| Formula | Space group | Theory | Hole mass (harmonic mean over directions) [m_e] |
|---|---|---|---|
| ScGaAl2N4 | Pm | revTPSS | 3.093 |
| CaZn3S4 | P3m1 | DFT-LDA | 0.613 |
| GaSBr | Pmmn | DFT (PBEsol) | 0.655 |
| ScAl2N3 | P63mc | DFT (PBE) | 2.091 |